With PET-MAD-S 1.6 (machine-learned potential), we obtain for indium gallium arsenide (In₆GaAs₇) (R3m) a compression modulus of 56 GPa. Calculations on O5 Sb1 Ta1 (Pm) with WC yield a computed band gap of 1.02 eV. With optB88-vdW, we obtain for zirconium ditelluride (P3̄m1) an electronic density of states near the Fermi level (within about 0.2 eV) of 0.303 states/eV per atom and an average band velocity magnitude at EF of 4.284 10⁵ m/s. Calculations on ScPb2NbO6 (Amm2) (-1.5% biaxial strain in the (100) plane) with MACE-MPA-0 (machine-learned potential) yield an E_strain of 3.111 meV atom⁻¹ and an average in-plane stress (tensile positive) of -2.400 GPa.